{"formula": "monoclinic hafnia", "case": "carbon–tungsten defect pair (CO–WHf), charge -2, spin 1, on the O site with 4 Hf at a mean 2.20 Å, about C1 symmetry, nucleus: Hf with 6 O at 2.08 to 2.30 Å and 1 C at 2.10 Å, 3.88 Å from the atom with the most spin", "xc": "DD-PBE0 on HSE06 geometries", "net spin on the atom (in its Voronoi cell) [electrons]": 0.056}
{"formula": "(101)-oriented alpha-cristobalite SiO₂ with 4.9 Q3 Si-OH surface sites per nm²", "case": "band of the O-H stretch of weakly hydrogen-bonded OH bonded to Si (the higher in wavenumber of 2 such; 2 modes per cell) at the reacting site before the step Sn-O-H* + HfCl4 → Sn-O-HfCl3* + HCl (earlier: SnCl4 binds at O-H and loses Cl as HCl, then H2O replaces the grafted group's Cl with OH, releasing HCl (three times)), supercell cross-section 1.6 nm²", "xc": "rev-vdW-DF2", "mean length of the stretching bonds [Å]": 0.976}